Simulation summary

Within the study of a defect (r2SCAN+rVV10, against HSE06's band edges, with one trapped carrier's self-interaction removed), a magnesium vacancy in Mg₄N₂S in Fd3̄m is found to have a ΔHf of the defect at EF = E_VBM + Eg/2 in its most favorable growth limit of 3.98 eV.

A magnesium substitutional on aluminum in Al₃SbTe₂Se in Pc was studied in the study of a defect (r2SCAN+rVV10, against HSE06's band edges, with one trapped carrier's self-interaction removed), where its ΔHf of the defect at EF = E_VBM + Eg/2 in its most favorable growth limit equals 0.84 eV.

Within the study of a defect (r2SCAN+rVV10, against HSE06's band edges, with one trapped carrier's self-interaction removed), a phosphorus substitutional on sulfur in ScLiS₂ in Pmmn is found to have a ΔHf of the defect at EF = E_VBM + Eg/2 in its most favorable growth limit of 1.04 eV.

Hydrogen in an interstitial position in Pd₃Tl₂S₄ in Fmmm was studied in the study of a defect (r2SCAN, against HSE06's band edges, with one trapped carrier's self-interaction removed), where its ΔHf of the defect at EF = E_VBM + Eg/2 in its most favorable growth limit equals 0.93 eV.